Computed values

B1 BaO by an optimally tuned hybrid (PBE-based, with a spin-orbit correction) → calculated Eg,dir − Eg,fund (OT hybrid functional) 0.00 eV
BeZnSi2P4 [I-4] by r2SCAN → mean atomic volume 17.8 Å³/atom
ScGa2 [P6/mmm] by r2SCAN → bulk modulus B0 90 GPa
BeSnSb2 [I-42d], no spin by r²SCAN+rVV10 → ΔEf -0.03 eV per atom
RbPdCd3 [Imma], (001) surface by r2SCAN → workfunction 2.81 eV
Mn4Fe3Al [C2/m] by r2SCAN → bulk modulus B0 99 GPa
SrAg2SnS4 [I222] by an optimally tuned hybrid (PBE-based, with a spin-orbit correction) → calculated Eg,dir − Eg,fund (OT hybrid functional) 0.75 eV
Ba7 Nb16 O48 Pb1 [Fmm2, orthorhombic] by r²SCANh → ΔEf -3.04 eV per atom